First-principles data

According to r2SCAN, the Lu₃Ir(101) surface (Pnma) has a surface energy σ of 1.33 J m-2.
At the r²SCAN+rVV10 level, the ThNH(110) surface (F4̄3m) shows a surface energy σ of 1.44 J m-2.
According to r2SCAN, the Hf₃Nb₂B₆(111) surface (Cmmm) has a surface energy σ of 3.02 J m-2.
At the r2SCAN level, the CuZnS₂(110) surface (I4̄2d) shows a surface energy σ of 0.55 J m-2.